{"formula": "KTiSiO4F", "sg": "Pna21, #33", "xc": "r2SCAN", "G-modulus [GPa]": 52, "Young's modulus [GPa]": 128}
{"formula": "WRe", "sg": "P4/nmm", "xc": "PBEsol", "G-modulus [GPa]": 152, "Young's modulus [GPa]": 398}
{"formula": "CaMnO3", "sg": "Cmcm, #63", "xc": "r²SCAN+U", "G-modulus [GPa]": 113, "Young's modulus [GPa]": 279}
{"formula": "GaAlS3", "sg": "Cc", "xc": "r2SCAN", "G-modulus [GPa]": 27, "Young's modulus [GPa]": 65}
{"formula": "Cs4ZnBeSn2Te8", "sg": "Cc, #9", "xc": "r2SCAN", "G-modulus [GPa]": 8, "Young's modulus [GPa]": 21}
{"formula": "CoAsS", "sg": "Pmn21", "xc": "r2SCAN", "G-modulus [GPa]": 110, "Young's modulus [GPa]": 262}
{"formula": "MgAl2GeSe2", "sg": "I-4m2", "xc": "r²SCAN+rVV10", "G-modulus [GPa]": 28, "Young's modulus [GPa]": 71}
{"formula": "LaCu2O4", "sg": "C2/m, #12", "xc": "r²SCAN+U", "G-modulus [GPa]": 42}
{"formula": "GeSbSe", "sg": "C2/m, #12", "xc": "r²SCAN+rVV10", "G-modulus [GPa]": 15, "Young's modulus [GPa]": 38}
{"formula": "Tl2Sn2S3", "sg": "C2/c, #15", "xc": "r²SCAN+rVV10", "G-modulus [GPa]": 11, "Young's modulus [GPa]": 29}
{"formula": "CaV2O4", "sg": "P-1, #2", "xc": "r²SCAN+U", "G-modulus [GPa]": 61, "Young's modulus [GPa]": 156}
{"formula": "WAlB", "sg": "Cmcm", "xc": "PBEsol", "G-modulus [GPa]": 155, "Young's modulus [GPa]": 382}
{"formula": "Ni4Be8Si", "sg": "I4/m", "xc": "r2SCAN", "G-modulus [GPa]": 113, "Young's modulus [GPa]": 279}
{"formula": "ordered W0.5Mo0.5S2", "sg": "P-6m2, #187", "xc": "r²SCAN+rVV10", "G-modulus [GPa]": 41, "Young's modulus [GPa]": 101}
{"formula": "TlCd4O5", "sg": "I4/m, #87", "xc": "PBEsol", "G-modulus [GPa]": 46, "Young's modulus [GPa]": 124}
{"formula": "ordered HgSe0.2S0.8", "sg": "P3m1, #156", "xc": "r²SCAN+rVV10", "G-modulus [GPa]": 13, "Young's modulus [GPa]": 36}
{"formula": "Be5CO5", "sg": "Cm, #8", "xc": "r2SCAN", "G-modulus [GPa]": 154, "Young's modulus [GPa]": 364}
{"formula": "TiV2O7", "sg": "C2/c, #15", "xc": "r²SCAN+U", "G-modulus [GPa]": 83, "Young's modulus [GPa]": 211}
{"formula": "AlSnGeSb", "sg": "R3m, #160", "xc": "r²SCAN+rVV10", "G-modulus [GPa]": 33, "Young's modulus [GPa]": 83}
{"formula": "SrLa2Nb2WO12", "sg": "I41/a", "xc": "r2SCAN", "G-modulus [GPa]": 34, "Young's modulus [GPa]": 93}
{"formula": "Cd3Ga2Si2As2P2S4", "sg": "Pc, #7", "xc": "r2SCAN", "G-modulus [GPa]": 27, "Young's modulus [GPa]": 68}
{"formula": "TlTaWO6", "sg": "Ima2, #46", "xc": "r2SCAN", "G-modulus [GPa]": 53, "Young's modulus [GPa]": 135}
{"formula": "BaSrBiAlO6", "sg": "F-43m, #216", "xc": "r2SCAN", "G-modulus [GPa]": 96, "Young's modulus [GPa]": 238}
{"formula": "ScTe", "sg": "R-3m, #166", "xc": "r²SCAN+rVV10", "G-modulus [GPa]": 36, "Young's modulus [GPa]": 93}
{"formula": "Pr2Fe2O3S2", "sg": "I4/mmm, #139", "xc": "r2SCAN", "G-modulus [GPa]": 49, "Young's modulus [GPa]": 126}
{"formula": "delafossite CuFeO2", "sg": "R-3m, #166", "xc": "r²SCAN+U+rVV10", "G-modulus [GPa]": 49, "Young's modulus [GPa]": 134}
{"formula": "SrGa2As2", "sg": "P63/mmc, #194", "xc": "r2SCAN", "G-modulus [GPa]": 43, "Young's modulus [GPa]": 103}
{"formula": "TaNbN3", "sg": "R-3, #148", "xc": "r2SCAN", "G-modulus [GPa]": 94, "Young's modulus [GPa]": 256}
{"formula": "Cu3ScSe3", "sg": "R-3", "xc": "r²SCAN+rVV10", "G-modulus [GPa]": 34, "Young's modulus [GPa]": 89}
{"formula": "Li5AgIn4Al2Te12", "sg": "C2, #5", "xc": "r2SCAN", "G-modulus [GPa]": 13, "Young's modulus [GPa]": 34}
{"formula": "Rb4PbTiO6", "sg": "C2/m, #12", "xc": "r²SCAN+U", "G-modulus [GPa]": 18, "Young's modulus [GPa]": 49}
{"formula": "KSrSbO3", "sg": "P213, #198", "xc": "r2SCAN", "G-modulus [GPa]": 8, "Young's modulus [GPa]": 23}